DFT results

[HSE06 hybrid DFT] Y2LuScO6(010) surface in P2_1/c, no. 14, 5.5 Å thick film: ionization potential = 6.5 eV